Q: What does DFT-PBEsol give for the asymmetric Σ17 61.9° (1 -5 5)/(-7 -1 1) GB in fluorite-type CoSi2 with interstitial C (site ranked 76 of 107 from the most stable by a learned potential, 0.99 solute atoms per nm²) (remark: not checked against measurements; may depend on the cell's size)?
A: The segregation energy from its most stable site in bulk CoSi2 (negative if bound) is 0.79 eV.